Simulation summary

[ωB97M-V//ωB97X-D3(BJ)] gaseous NbCl4(NHtBu), name: (tert-butylamido)tetrachloroniobium (remark: the ion is at best metastable): energy of the relaxed cation relative to the cation at the neutral geometry = -1.29 eV
[ωB97M-V//ωB97X-D3(BJ)] gaseous PdCl2(tmeda), name: dichloro(tetramethylethylenediamine)palladium: energy of the relaxed cation relative to the cation at the neutral geometry = -0.34 eV, change in anion energy upon geometry optimization from the neutral structure = -0.94 eV
[ωB97M-V//ωB97X-D3(BJ)] gaseous TeCl(OtBu), name: (tert-butoxo)chlorotellurium: energy of the relaxed cation relative to the cation at the neutral geometry = -0.16 eV, change in anion energy upon geometry optimization from the neutral structure = -1.47 eV
[ωB97M-V//ωB97X-D3(BJ)] gaseous SeMePh, name: methyl(phenyl)selenium: energy of the relaxed cation relative to the cation at the neutral geometry = -0.08 eV
[ωB97M-V//ωB97X-D3(BJ)] gaseous La(NHMe)3, name: tris(methylamido)lanthanum: E(cation, rearranged minimum) − E(cation, neutral geometry) = -0.70 eV
[ωB97M-V//ωB97X-D3(BJ)] gaseous PdMe2(PMe3), name: dimethyl(trimethylphosphine)palladium: E(cation, rearranged minimum) − E(cation, neutral geometry) = -2.20 eV
[ωB97M-V//ωB97X-D3(BJ)] gaseous ScCl3(PMe3), name: trichloro(trimethylphosphine)scandium: energy of the relaxed cation relative to the cation at the neutral geometry = -1.19 eV, change in anion energy upon geometry optimization from the neutral structure = -0.67 eV